First-principles data

r²SCAN+SOC predicts that a film with its surfaces parallel to the (0001) planes of tantalum disilicide (TaSi₂) (~11 Å thick, outermost Ta replaced by Nb) has an electronic DOS in a window of about ±0.2 eV centered on the Fermi energy of 0.665 states/eV per atom.
GGA-PBE gives the (100) surface of TaNbP2 [Imm2] (6.6 Å film) an electronic DOS in a window of about ±0.2 eV centered on the Fermi energy of 0.641 states/eV per atom.
revPBE+D3(BJ) predicts that the LiAg₂Cd (110) surface [Fm-3m, cubic] (7.0 Å thin film) (remark: doubtful) has an electronic DOS in a window of about ±0.2 eV centered on the Fermi energy of 0.382 states/eV per atom.
MS2 predicts that a film with its surfaces parallel to the (100) planes of TaGa₂Al (~8 Å thick, outermost Al replaced by Tl) has an electronic DOS in a window of about ±0.2 eV centered on the Fermi energy of 0.554 states/eV per atom.
GGA-PBE predicts that the MoTiC₂ (11-20) surface [P-6m2, hexagonal] (3.6 Å thin film) has an electronic DOS in a window of about ±0.2 eV centered on the Fermi energy of 0.651 states/eV per atom.
GGA-PBEsol gives the Hf₂TiN₃ (001) surface [Immm, orthorhombic] (4.7 Å thin film) an electronic DOS in a window of about ±0.2 eV centered on the Fermi energy of 0.735 states/eV per atom.
r²SCAN+rVV10 predicts that the TaW₂CN₂ (010) surface [Amm2, orthorhombic] (17.6 Å thin film) has an electronic DOS in a window of about ±0.2 eV centered on the Fermi energy of 0.297 states/eV per atom.
GGA-PBE predicts that the dhcp cobalt (0001) surface [P6₃/mmc, hexagonal] (14.1 Å thin film) has an electronic DOS in a window of about ±0.2 eV centered on the Fermi energy of 0.897 states/eV per atom, a spin polarisation in the vicinity of the Fermi level of -64.89 % and a maximum site-projected spin moment of 1.761 μB.
GGA-PBE predicts that the ZrTa₂Si₆ (001) surface [C222, orthorhombic] (6.7 Å thin film) has an electronic DOS in a window of about ±0.2 eV centered on the Fermi energy of 0.902 states/eV per atom.
GGA-PBEsol predicts that the fluorite-type Al₂Cu (111) surface [Fm-3m, cubic] (13.2 Å thin film) has an electronic DOS in a window of about ±0.2 eV centered on the Fermi energy of 0.406 states/eV per atom.
rev-vdW-DF2 predicts that an ultrathin sheet of TaMoAs₂I₂ [Cm, monoclinic] (2-layer stack) has an electronic DOS in a window of about ±0.2 eV centered on the Fermi energy of 0.407 states/eV per atom.
GGA-PBEsol predicts that a film with its surfaces parallel to the (10-10) planes of titanium (Ti) (~10 Å thick, outermost Ti replaced by Ta) has an electronic DOS in a window of about ±0.2 eV centered on the Fermi energy of 1.577 states/eV per atom.
LDA predicts that the rock-salt indium(III) nitride (001) surface [Fm-3m, cubic] (9.3 Å thin film) has an electronic DOS in a window of about ±0.2 eV centered on the Fermi energy of 0.085 states/eV per atom.
WC gives the AgCuZn₂ (110) surface [P4/mmm, tetragonal] (8.5 Å thin film) (remark: doubtful) an electronic DOS in a window of about ±0.2 eV centered on the Fermi energy of 0.295 states/eV per atom.
LDA gives a film with its surfaces parallel to the (001) planes of MoCo₂B₄ (~12 Å thick, outermost Co replaced by Mn) an electronic DOS in a window of about ±0.2 eV centered on the Fermi energy of 0.469 states/eV per atom, a spin polarisation in the vicinity of the Fermi level of 8.68 % and a maximum site-projected spin moment of 0.609 μB.
r²SCAN gives the RhCo (11-20) surface [P-6m2, hexagonal] (7.9 Å thin film) an electronic DOS in a window of about ±0.2 eV centered on the Fermi energy of 0.900 states/eV per atom, a spin polarisation in the vicinity of the Fermi level of -36.38 % and a maximum site-projected spin moment of 2.220 μB.
LDA predicts that a film with its surfaces parallel to the (110) planes of TiFe (~12 Å thick, outermost Fe replaced by Zn) has an electronic DOS in a window of about ±0.2 eV centered on the Fermi energy of 0.835 states/eV per atom.
GGA-PBEsol gives the B27 titanium monosilicide (100) surface (16.3 Å thin film) an electronic DOS in a window of about ±0.2 eV centered on the Fermi energy of 0.525 states/eV per atom.
GGA-PBEsol predicts that the Zr₄PtZn (100) surface [C2/m, monoclinic] (10.9 Å thin film) has an electronic DOS in a window of about ±0.2 eV centered on the Fermi energy of 1.183 states/eV per atom.
GGA-PBEsol gives the eta-diiron carbide (001) surface (4.2 Å thin film) an electronic DOS in a window of about ±0.2 eV centered on the Fermi energy of 1.023 states/eV per atom, a spin polarisation in the vicinity of the Fermi level of -59.32 % and a maximum site-projected spin moment of 2.151 μB.
r²SCAN predicts that the (110) face of magnesium silver antimonide (MgAgSb) [F-43m, cubic] (6.9 Å thin film) has an electronic DOS in a window of about ±0.2 eV centered on the Fermi energy of 0.156 states/eV per atom.
GGA-PBEsol predicts that WGeSi [I4mm, tetragonal] has an electronic DOS in a window of about ±0.2 eV centered on the Fermi energy of 0.159 states/eV per atom, an average Fermi velocity of 4.954 10⁵ m/s, a shear modulus (VRH average) of 169.6 GPa, an aggregate Young's modulus Y (VRH) of 403.6 GPa, an elastic stiffness coefficient c11 of 391.4 GPa and an elastic stiffness coefficient c12 of 140.6 GPa.
LDA gives the WNi (110) surface [P4/mmm, tetragonal] (9.3 Å thin film) an electronic DOS in a window of about ±0.2 eV centered on the Fermi energy of 0.967 states/eV per atom.
rev-vdW-DF2 gives HfTiN₂ [Pmmn, orthorhombic] an electronic DOS in a window of about ±0.2 eV centered on the Fermi energy of 0.361 states/eV per atom.
vdW-DF-C09 predicts that the Au₅CuSn₆ (10-10) surface [P-3m1, trigonal] (3.7 Å thin film) has an electronic DOS in a window of about ±0.2 eV centered on the Fermi energy of 0.567 states/eV per atom.
r²SCAN predicts that HfSTe [P3m1, trigonal] has an electronic DOS in a window of about ±0.2 eV centered on the Fermi energy of 0.152 states/eV per atom and an average Fermi velocity of 3.518 10⁵ m/s.
GGA-PBE gives the (110) surface of OsRhAl2 [Fm-3m] (12.7 Å film) an electronic DOS in a window of about ±0.2 eV centered on the Fermi energy of 0.535 states/eV per atom.
LDA gives rock-salt germanium carbide an electronic DOS in a window of about ±0.2 eV centered on the Fermi energy of 0.423 states/eV per atom and an average Fermi velocity of 6.912 10⁵ m/s.
GGA-PBEsol predicts that a sheet of WMoTe4 [Pm] (1 layer) has an electronic DOS in a window of about ±0.2 eV centered on the Fermi energy of 0.184 states/eV per atom.
r²SCAN gives the MnP-type nickel monosilicide (001) surface [Pnma, orthorhombic] (5.5 Å thin film) an electronic DOS in a window of about ±0.2 eV centered on the Fermi energy of 0.575 states/eV per atom.
LDA gives the (100) surface of NbMoAs2 [Imm2] (10.0 Å film) an electronic DOS in a window of about ±0.2 eV centered on the Fermi energy of 0.801 states/eV per atom.
r²SCAN gives molybdenum tetraboride (MoB₄) [Immm, orthorhombic] an electronic DOS in a window of about ±0.2 eV centered on the Fermi energy of 0.076 states/eV per atom, a shear modulus (VRH average) of 254.2 GPa and an aggregate Young's modulus Y (VRH) of 588.9 GPa.